First-principles data

lone molybdenum atom on copper (100) carrying 25% of a monolayer of sulfur by RPBE (remark: the same calculation in r2SCAN+rVV10 missed its lab check on metal adatoms; the adatom is metastable, as it's lower once it enters or rearranges the surface; functionals disagree on its spin; the added element's arrangement is assumed) => adatom binding energy relative to the free atom (negative = bound) -3.068 eV
individual Cl atom on the (110) surface of W by r2SCAN+rVV10 (remark: not checked against measurements) => adatom binding energy relative to the free atom (negative = bound) -4.433 eV
single Cu adatom on H-terminated Si(111) (one H per surface Si atom) by HSE06+D3(BJ)//r2SCAN+rVV10 (remark: the same calculation in r2SCAN+rVV10 missed its lab check on metal adatoms; the adatom is metastable, as it's lower once it enters or rearranges the surface; the program warned about an electronic state) => adatom binding energy relative to the free atom (negative = bound) -1.055 eV
individual Mn atom on the (111) surface of Ir by r2SCAN+rVV10 (remark: this method missed its lab check on metal adatoms) => adatom binding energy relative to the free atom (negative = bound) -3.951 eV
single adsorbed platinum atom on a pseudomorphic platinum double layer supported on Ru(0001) by r2SCAN+rVV10 (remark: this method missed its lab check on metal adatoms; the added element's arrangement is assumed) => adatom binding energy relative to the free atom (negative = bound) -4.625 eV
a single W adatom on one layer of pseudomorphic Pd on Mo(110) by PBEsol (remark: the same calculation in r2SCAN+rVV10 missed its lab check on metal adatoms; the adatom is metastable, as it's lower once it enters or rearranges the surface; the added element's arrangement is assumed) => adatom binding energy relative to the free atom (negative = bound) -5.050 eV
individual Mo atom on the (110) surface of Rh by RPBE (remark: the same calculation in r2SCAN+rVV10 missed its lab check on metal adatoms; the adatom is metastable, as it's lower once it enters or rearranges the surface) => adatom binding energy relative to the free atom (negative = bound) -5.003 eV
single Ru adatom on Ta(110) with 0.25 ML Ni substituted into the top layer by r2SCAN+rVV10 (remark: this method missed its lab check on metal adatoms; the slab's magnetism may be an artefact; the added element's arrangement is assumed) => adatom binding energy relative to the free atom (negative = bound) -6.619 eV